Within r²SCAN, orthorhombic Zn₅Ag₃Sr₂ (space group Ibam, no. 72) is found to have a unscreened plasma energy of free electrons of 4.44 eV, a least unscreened plasma energy over polarisations of 3.97 eV, a lowest plasmon of 8.84 eV, a plasmonic quality −ε1/ε2 at 633 nm of 1.5, a sunlight absorbed by an opaque piece of 22 % and a daylight through a 10 nm film of 34 %.
tetragonal Zn₃AuPt₂ (space group P4/mmm, no. 123) was studied in r²SCAN, where its unscreened plasma energy of free electrons equals 7.11 eV, its least unscreened plasma energy over polarisations equals 6.48 eV, its plasmonic quality −ε1/ε2 at 633 nm equals 1.2, its sunlight absorbed by an opaque piece equals 29 %, its daylight through a 10 nm film equals 41 % and its width of hyperbolic range equals 0.00 eV.
Within r²SCAN, Pd2Pt5Sb (space group Pbam) is found to have a unscreened plasma energy of free electrons of 3.72 eV, a least unscreened plasma energy over polarisations of 3.34 eV, a lowest plasmon of 23.67 eV, a plasmonic quality −ε1/ε2 at 633 nm of 0.44, a sunlight absorbed by an opaque piece of 32 % and a daylight through a 10 nm film of 20 %.
monoclinic Ga₂Eu₃ (space group C2/c, no. 15) was studied in r²SCAN, where its unscreened plasma energy of free electrons equals 1.36 eV, its least unscreened plasma energy over polarisations equals 1.07 eV, its lowest plasmon equals 11.39 eV, its plasmonic quality −ε1/ε2 at 633 nm equals 0.19, its sunlight absorbed by an opaque piece equals 47 % and its daylight through a 10 nm film equals 36 %.
rhombohedral Y₈CP₃Se₃ (space group R3̄m, no. 166) was studied in r²SCAN, where its unscreened plasma energy of free electrons equals 3.13 eV, its least unscreened plasma energy over polarisations equals 2.56 eV, its lowest plasmon equals 16.26 eV, its sunlight absorbed by an opaque piece equals 63 %, its daylight through a 10 nm film equals 64 % and its width of hyperbolic range equals 0.00 eV.
Within r²SCAN, tetragonal Zn₂IrBaGe (space group P4/mmm, no. 123) is found to have a unscreened plasma energy of free electrons of 3.20 eV, a least unscreened plasma energy over polarisations of 3.00 eV, a lowest plasmon of 12.44 eV, a sunlight absorbed by an opaque piece of 60 %, a daylight through a 10 nm film of 36 % and a width of hyperbolic range of 0.00 eV.
Within r²SCAN, orthorhombic PtKGe₂ (space group Cmcm, no. 63) is found to have a unscreened plasma energy of free electrons of 4.08 eV, a least unscreened plasma energy over polarisations of 2.59 eV, a lowest plasmon of 13.05 eV, a plasmonic quality −ε1/ε2 at 633 nm of 0.06, a sunlight absorbed by an opaque piece of 51 % and a daylight through a 10 nm film of 38 %.
Hf4BiSbP2 (space group P-6m2) was studied in r²SCAN, where its unscreened plasma energy of free electrons equals 2.49 eV, its least unscreened plasma energy over polarisations equals 2.18 eV, its lowest plasmon equals 18.77 eV, its sunlight absorbed by an opaque piece equals 48 %, its daylight through a 10 nm film equals 30 % and its width of hyperbolic range equals 0.00 eV.
Within r²SCAN, monoclinic Sc₆PTe₃Se₂ (space group C2/m, no. 12) is found to have a unscreened plasma energy of free electrons of 2.15 eV, a least unscreened plasma energy over polarisations of 1.38 eV, a lowest plasmon of 17.36 eV, a sunlight absorbed by an opaque piece of 59 %, a daylight through a 10 nm film of 57 % and a width of hyperbolic range of 0.00 eV.
hexagonal NiTmP (space group P6₃/mmc, no. 194) was studied in r²SCAN, where its unscreened plasma energy of free electrons equals 3.77 eV, its least unscreened plasma energy over polarisations equals 3.45 eV, its lowest plasmon equals 17.90 eV, its plasmonic quality −ε1/ε2 at 633 nm equals 0.04, its sunlight absorbed by an opaque piece equals 54 % and its daylight through a 10 nm film equals 39 %.
Within r²SCAN, cubic InTi₃H (space group Pm3̄m, no. 221) is found to have a unscreened plasma energy of free electrons of 2.04 eV, a lowest plasmon of 6.27 eV, a plasmonic quality −ε1/ε2 at 633 nm of 0.08, a sunlight absorbed by an opaque piece of 43 %, a daylight through a 10 nm film of 26 % and a mean interband ε2 from 800 to 2500 nm of 40.
tetragonal Zn₃Pd₂Hf (space group P4mm, no. 99) was studied in r²SCAN, where its unscreened plasma energy of free electrons equals 4.91 eV, its least unscreened plasma energy over polarisations equals 3.98 eV, its lowest plasmon equals 12.18 eV, its plasmonic quality −ε1/ε2 at 633 nm equals 0.53, its sunlight absorbed by an opaque piece equals 35 % and its daylight through a 10 nm film equals 35 %.
Within r²SCAN, MoRuB (space group Pnma) is found to have a unscreened plasma energy of free electrons of 3.49 eV, a least unscreened plasma energy over polarisations of 2.12 eV, a sunlight absorbed by an opaque piece of 41 %, a daylight through a 10 nm film of 11 %, a width of hyperbolic range of 0.00 eV and a mean interband ε2 from 800 to 2500 nm of 36.
hexagonal Pt₃Sc₅ (space group P6₃/mcm, no. 193) was studied in r²SCAN, where its unscreened plasma energy of free electrons equals 2.42 eV, its least unscreened plasma energy over polarisations equals 1.98 eV, its lowest plasmon equals 10.90 eV, its plasmonic quality −ε1/ε2 at 633 nm equals 0.35, its sunlight absorbed by an opaque piece equals 42 % and its daylight through a 10 nm film equals 31 %.
Within r²SCAN, cubic Bi₂Rh₃La₂ (space group I2₁3, no. 199) is found to have a unscreened plasma energy of free electrons of 1.60 eV, a lowest plasmon of 11.69 eV, a sunlight absorbed by an opaque piece of 50 %, a daylight through a 10 nm film of 32 % and a mean interband ε2 from 800 to 2500 nm of 32.
hexagonal Al₃AuPt₂Zr₃ (space group P6̄2m, no. 189) was studied in r²SCAN, where its unscreened plasma energy of free electrons equals 2.76 eV, its least unscreened plasma energy over polarisations equals 2.02 eV, its lowest plasmon equals 16.44 eV, its sunlight absorbed by an opaque piece equals 43 %, its daylight through a 10 nm film equals 18 % and its width of hyperbolic range equals 0.00 eV.
tetragonal InCo₄Ge₆ (space group I4̄2m, no. 121) was studied in r²SCAN, where its unscreened plasma energy of free electrons equals 3.32 eV, its least unscreened plasma energy over polarisations equals 2.29 eV, its lowest plasmon equals 18.20 eV, its sunlight absorbed by an opaque piece equals 51 %, its daylight through a 10 nm film equals 22 % and its width of hyperbolic range equals 0.00 eV.
Within r²SCAN, trigonal Ir₂Y₃ (space group P3̄m1, no. 164) is found to have a unscreened plasma energy of free electrons of 4.12 eV, a least unscreened plasma energy over polarisations of 3.63 eV, a lowest plasmon of 10.99 eV, a sunlight absorbed by an opaque piece of 48 %, a daylight through a 10 nm film of 23 % and a width of hyperbolic range of 0.00 eV.
Within r²SCAN, tetragonal RhSr₂N₂ (space group I4/mmm, no. 139) is found to have a unscreened plasma energy of free electrons of 1.89 eV, a least unscreened plasma energy over polarisations of 1.74 eV, a lowest plasmon of 4.41 eV, a width of clear window above plasmon of 0.00 eV, a sunlight absorbed by an opaque piece of 69 % and a daylight through a 10 nm film of 40 %.
triclinic Al₃Ga₂Zn₂ (space group P1̄, no. 2) was studied in r²SCAN, where its unscreened plasma energy of free electrons equals 9.24 eV, its least unscreened plasma energy over polarisations equals 8.38 eV, its lowest plasmon equals 14.03 eV, its plasmonic quality −ε1/ε2 at 633 nm equals 1.3, its sunlight absorbed by an opaque piece equals 15 % and its daylight through a 10 nm film equals 10 %.
Within r²SCAN, YbIrGe3 (space group I4mm) is found to have a unscreened plasma energy of free electrons of 3.55 eV, a least unscreened plasma energy over polarisations of 3.31 eV, a lowest plasmon of 17.54 eV, a plasmonic quality −ε1/ε2 at 633 nm of 0.36, a sunlight absorbed by an opaque piece of 42 % and a daylight through a 10 nm film of 28 %.
Within r²SCAN, tetragonal CuPd₂Nb (space group I4/mmm, no. 139) is found to have a unscreened plasma energy of free electrons of 3.28 eV, a least unscreened plasma energy over polarisations of 2.75 eV, a lowest plasmon of 21.77 eV, a sunlight absorbed by an opaque piece of 45 %, a daylight through a 10 nm film of 17 % and a width of hyperbolic range of 0.00 eV.
Within r²SCAN, tetragonal InAu₂Tb₂ (space group P4/mbm, no. 127) is found to have a unscreened plasma energy of free electrons of 3.94 eV, a least unscreened plasma energy over polarisations of 3.04 eV, a lowest plasmon of 11.48 eV, a plasmonic quality −ε1/ε2 at 633 nm of 0.59, a sunlight absorbed by an opaque piece of 39 % and a daylight through a 10 nm film of 35 %.
rhombohedral Sn₂Pt₇Sr₃ (space group R3̄m, no. 166) was studied in r²SCAN, where its unscreened plasma energy of free electrons equals 3.73 eV, its least unscreened plasma energy over polarisations equals 2.53 eV, its lowest plasmon equals 11.51 eV, its plasmonic quality −ε1/ε2 at 633 nm equals 0.46, its sunlight absorbed by an opaque piece equals 38 % and its daylight through a 10 nm film equals 31 %.